Simulation summary

NiAu2 [Cmmm], Cmmm order; WC (remark: doubtful); DOS within ~0.4 eV of E_F: 1.297 states/eV per atom